First-principles data

Formula	System	Theory	Remark	Result
amorphous InGaZnO_x (In/Ga/Zn molar ratio 1/1/4)	O atom (bonded to 1 In and 3 Zn; 3.86 Å from the defect) at interstitial H (charge -1; as H on metal; nearest metals Zn at 1.7 Å, Zn at 1.8 Å, Zn at 2.4 Å, Zn at 2.6 Å and Zn at 2.6 Å)	HSE06 on r²SCAN geometries	such values missed their lab check; a learned potential made the glass; usually not the lowest form at this charge	oxygen-17 quadrupolar coupling C_Q -3.43 MHz
amorphous indium zinc oxide with an atomic In:Zn ratio of 1:1	O atom (bonded to 1 In and 3 Zn; 2.93 Å from the defect) at an O vacancy holding one H (charge -1; as H on metal; the missing O was bonded to 1 In and 3 Zn; nearest metals Zn at 1.8 Å, Zn at 2.1 Å, In at 2.2 Å, Zn at 2.4 Å and Zn at 3.3 Å)	HSE06 on r²SCAN geometries	such values missed their lab check; a learned potential made the glass; it may ionize in a larger cell; metals trap two of the electrons, and in HSE06 such forms are almost never as stable as charge +1	oxygen-17 quadrupolar coupling C_Q 1.35 MHz
amorphous InGaZnO_x (In/Ga/Zn molar ratio 2/1/1)	O atom (bonded to 3 In and 1 Zn; 3.10 Å from the defect) at an O vacancy holding one H (charge +1; as H on metal; the missing O was bonded to 2 In, 1 Ga and 1 Zn; nearest metals In at 2.1 Å, Zn at 2.2 Å, In at 2.2 Å, Ga at 2.5 Å and Zn at 3.0 Å)	DFT-r2SCAN	such values missed their lab check; a learned potential made the glass; the sign means little, as η is near 1	oxygen-17 quadrupolar coupling C_Q 1.98 MHz; EFG asymmetry parameter η 0.93
amorphous InGaZnO_x (In/Ga/Zn molar ratio 4/1/1)	O atom (bonded to 2 In and 1 Ga; 3.84 Å from the defect) at interstitial H (charge -1; as H on metal; nearest metals In at 1.8 Å, In at 2.0 Å, In at 2.9 Å, In at 3.0 Å and Ga at 3.0 Å)	LAK on r²SCAN geometries	such values missed their lab check; a learned potential made the glass; usually not the lowest form at this charge	oxygen-17 quadrupolar coupling C_Q 4.88 MHz
amorphous In-Ga-Zn oxide (In:Ga:Zn = 2:1:3)	O atom (bonded to 2 In and 2 Zn; 3.91 Å from the defect) at interstitial H (charge -1; as a hydroxyl; nearest metals Zn at 2.4 Å, Ga at 2.5 Å, In at 2.7 Å, In at 2.7 Å and In at 2.7 Å)	LAK on r²SCAN geometries	such values missed their lab check; a learned potential made the glass; metals trap two of the electrons, and in HSE06 such forms are almost never as stable as charge +1; includes a lasting rearrangement of the glass; the sign means little, as η is near 1	oxygen-17 quadrupolar coupling C_Q -2.73 MHz
amorphous In-Ga-Zn oxide (In:Ga:Zn = 2:3:1)	O atom (bonded to 2 In and 1 Ga at 1.89 to 2.13 Å), defect-free, quenched sample 1	r²SCAN with semicore states	such values missed their lab check; a learned potential made the glass	oxygen-17 quadrupolar coupling C_Q 5.12 MHz
amorphous In-Ga oxide (In:Ga = 3:1)	O atom (bonded to 3 In and 1 Ga; 3.21 Å from the defect) at an O vacancy holding one H (charge +1; as H on metal; the missing O was bonded to 3 In and 1 Ga; nearest metals Ga at 1.7 Å, In at 2.2 Å, In at 2.5 Å, Ga at 3.3 Å and In at 3.4 Å)	HSE06 on r²SCAN geometries	such values missed their lab check; a learned potential made the glass	oxygen-17 quadrupolar coupling C_Q 3.40 MHz
low-density a-InGaZnO₄ model with ρ = 4.75 g·cm⁻³	O atom (bonded to 1 In and 2 Zn; 1.72 Å from the defect) at interstitial H (charge -1; as a hydroxyl; nearest metals Zn at 2.6 Å, In at 2.8 Å, In at 2.8 Å, Zn at 2.9 Å and Zn at 3.1 Å)	HSE06 on r²SCAN geometries	such values missed their lab check; a learned potential made the glass; it may ionize in a larger cell; metals trap two of the electrons, and in HSE06 such forms are almost never as stable as charge +1	oxygen-17 quadrupolar coupling C_Q 3.17 MHz
amorphous InGaZnO_x (In/Ga/Zn molar ratio 1/2/1)	O atom (bonded to 1 In and 2 Zn; 2.71 Å from the defect) at an O vacancy holding two H (charge +2; as one H on metal and a hydroxyl; the missing O was bonded to 1 Ga and 3 Zn; nearest metals Zn at 1.8 Å, Zn at 1.9 Å, Zn at 2.1 Å, Ga at 2.4 Å and In at 3.4 Å)	DFT-r2SCAN	such values missed their lab check; a learned potential made the glass	oxygen-17 quadrupolar coupling C_Q 4.19 MHz; EFG asymmetry parameter η 0.36
amorphous InGaZnO_x (In/Ga/Zn molar ratio 3/1/2)	O atom (bonded to 2 Ga and 1 Zn; 3.98 Å from the defect) at an O vacancy (charge 0; the missing O was bonded to 1 In, 1 Ga and 2 Zn; nearest metals Ga at 1.7 Å, In at 1.9 Å, Zn at 2.4 Å, Zn at 2.9 Å and Zn at 2.9 Å)	DFT-r2SCAN	such values missed their lab check; a learned potential made the glass; includes a lasting rearrangement of the glass	oxygen-17 quadrupolar coupling C_Q 5.59 MHz; EFG asymmetry parameter η 0.44
amorphous InGaZnO_x (In/Ga/Zn molar ratio 10/1/1)	O atom (bonded to 3 In and 1 Zn; 3.12 Å from the defect) at an O vacancy holding two H (charge 0; as two H on metals; the missing O was bonded to 2 In, 1 Ga and 1 Zn; nearest metals Ga at 2.2 Å, Zn at 2.2 Å, In at 2.2 Å, In at 2.3 Å and In at 3.6 Å)	HSE06 on r²SCAN geometries	such values missed their lab check; a learned potential made the glass	oxygen-17 quadrupolar coupling C_Q -1.30 MHz
amorphous indium gallium oxide with an atomic In:Ga ratio of 1:1	O atom (bonded to 1 In and 2 Ga; 2.58 Å from the defect) at interstitial H (charge -1; as a hydroxyl; nearest metals Ga at 2.5 Å, In at 2.6 Å, Ga at 2.8 Å, In at 3.2 Å and In at 3.3 Å)	HSE06 on r²SCAN geometries	such values missed their lab check; a learned potential made the glass; metals trap two of the electrons, and in HSE06 such forms are almost never as stable as charge +1	oxygen-17 quadrupolar coupling C_Q 6.34 MHz
amorphous InGaZnO_x (In/Ga/Zn molar ratio 4/2/3)	O atom (bonded to 3 In; 2.06 Å from the defect) at interstitial H (charge +1; as a hydroxyl; nearest metals Zn at 2.4 Å, In at 2.5 Å, Zn at 2.5 Å, In at 2.6 Å and In at 2.6 Å)	LAK on r²SCAN geometries	such values missed their lab check; a learned potential made the glass	oxygen-17 quadrupolar coupling C_Q 4.95 MHz
amorphous gallium zinc oxide with an atomic Ga:Zn ratio of 1:2	O atom (of a hydroxyl; neighbours Zn at 2.06 Å (which has 4 O), Zn at 2.21 Å (4 O), Zn at 2.30 Å (5 O); H at 0.973 Å; 0.97 Å from the defect) at interstitial H (charge +1; as a hydroxyl; nearest metals Zn at 2.5 Å, Zn at 2.5 Å, Zn at 2.7 Å, Zn at 2.9 Å and Zn at 3.2 Å)	HSE06 on r²SCAN geometries	such values missed their lab check; a learned potential made the glass; includes a lasting rearrangement of the glass	oxygen-17 quadrupolar coupling C_Q -6.20 MHz; EFG asymmetry parameter η 0.44
amorphous In-Ga-Zn oxide (In:Ga:Zn = 1:1:2)	O atom (of a hydroxyl; neighbours Ga at 1.88 Å (which has 4 O), Zn at 2.04 Å (4 O); H at 0.981 Å; 0.98 Å from the defect) at interstitial H (charge +1; as a hydroxyl; nearest metals Ga at 2.3 Å, Zn at 2.4 Å, Ga at 2.7 Å, Zn at 2.9 Å and Ga at 3.6 Å)	HSE06 on r²SCAN geometries	such values missed their lab check; a learned potential made the glass	oxygen-17 quadrupolar coupling C_Q 7.47 MHz; EFG asymmetry parameter η 0.57
amorphous-phase Ga₂O₃	O atom (bonded to 3 Ga; 2.91 Å from the defect) at an O vacancy (charge +2; the missing O was bonded to 3 Ga; nearest metals Ga at 1.8 Å, Ga at 2.2 Å, Ga at 2.4 Å, Ga at 2.4 Å and Ga at 3.2 Å)	HSE06 on r²SCAN geometries	such values missed their lab check; a learned potential made the glass; includes a lasting rearrangement of the glass	oxygen-17 quadrupolar coupling C_Q 5.62 MHz
amorphous InGaZnO_x (In/Ga/Zn molar ratio 2/2/1)	O atom (bonded to 1 In, 1 Ga and 1 Zn at 1.81 to 2.11 Å), melt-quench model no. 3, without defects	LAK on r²SCAN geometries	such values missed their lab check; a learned potential made the glass	oxygen-17 quadrupolar coupling C_Q 4.28 MHz
amorphous InGaZnO_x (In/Ga/Zn molar ratio 1/3/6)	O atom (bonded to 1 Ga and 3 Zn; 2.58 Å from the defect) at an O vacancy holding two H (charge +2; as one H on metal and a hydroxyl; the missing O was bonded to 1 Ga and 3 Zn; nearest metals Ga at 1.8 Å, Zn at 2.1 Å, Zn at 2.3 Å, Zn at 2.8 Å and Zn at 3.3 Å)	HSE06 on r²SCAN geometries	such values missed their lab check; a learned potential made the glass; the structure isn't a minimum in HSE06	oxygen-17 quadrupolar coupling C_Q 3.95 MHz
amorphous Ga-Zn oxide (Ga:Zn = 2:1)	O atom (neighbours Ga at 1.85 Å (which has 4 O), Ga at 1.92 Å (4 O), Ga at 1.96 Å (5 O); 2.21 Å from the defect) at an O vacancy (charge +2; the missing O was bonded to 3 Ga; nearest metals Ga at 2.0 Å, Ga at 2.2 Å, Ga at 2.4 Å, Zn at 3.1 Å and Ga at 3.1 Å)	DFT-r2SCAN	such values missed their lab check; a learned potential made the glass	oxygen-17 quadrupolar coupling C_Q 5.91 MHz; EFG asymmetry parameter η 0.16
amorphous indium gallium oxide with an atomic In:Ga ratio of 2:1	O atom (bonded to 2 In and 1 Ga; to 3 In and 1 Ga without the defect; 2.21 Å from the defect) at an O vacancy (charge +2; the missing O was bonded to 3 In and 1 Ga; nearest metals Ga at 2.1 Å, In at 2.4 Å, In at 2.6 Å, Ga at 3.2 Å and In at 3.3 Å)	LAK on r²SCAN geometries	such values missed their lab check; a learned potential made the glass; the sign means little, as η is near 1	oxygen-17 quadrupolar coupling C_Q 3.40 MHz
amorphous indium zinc oxide with an atomic In:Zn ratio of 1:3	O atom (bonded to 2 In and 2 Zn; 2.82 Å from the defect) at an O vacancy holding one H (charge +1; as H on metal; the missing O was bonded to 1 In and 3 Zn; nearest metals Zn at 1.9 Å, Zn at 1.9 Å, Zn at 2.5 Å, In at 2.7 Å and In at 3.3 Å)	LAK on r²SCAN geometries	such values missed their lab check; a learned potential made the glass; the structure isn't a minimum in HSE06	oxygen-17 quadrupolar coupling C_Q 3.12 MHz
amorphous InGaZnO_x (In/Ga/Zn molar ratio 1/4/1)	O atom (bonded to 3 Ga at 1.88 to 1.99 Å), melt-quench model no. 1, without defects	r²SCAN with semicore states	such values missed their lab check; a learned potential made the glass	oxygen-17 quadrupolar coupling C_Q 4.13 MHz
amorphous-phase In₂O₃	O atom (bonded to 4 In; 3.01 Å from the defect) at interstitial H (charge +1; as a hydroxyl; nearest metals In at 2.6 Å, In at 2.8 Å, In at 2.9 Å, In at 3.2 Å and In at 3.3 Å)	HSE06 on r²SCAN geometries	such values missed their lab check; a learned potential made the glass	oxygen-17 quadrupolar coupling C_Q -2.66 MHz
amorphous In-Ga-Zn oxide (In:Ga:Zn = 1:3:2)	O atom (bonded to 1 In, 1 Ga and 1 Zn at 1.82 to 2.12 Å), defect-free, quenched sample 3	r²SCAN with semicore states	such values missed their lab check; a learned potential made the glass	oxygen-17 quadrupolar coupling C_Q 5.63 MHz
amorphous InGaZnO_x (In/Ga/Zn molar ratio 3/2/1)	O atom (bonded to 1 In, 2 Ga and 1 Zn; 3.57 Å from the defect) at an O vacancy holding one H (charge -1; as H on metal; the missing O was bonded to 2 In and 2 Ga; nearest metals Ga at 2.0 Å, In at 2.1 Å, In at 2.2 Å, Ga at 2.2 Å and In at 3.5 Å)	LAK on r²SCAN geometries	such values missed their lab check; a learned potential made the glass; metals trap two of the electrons, and in HSE06 such forms are almost never as stable as charge +1	oxygen-17 quadrupolar coupling C_Q 4.43 MHz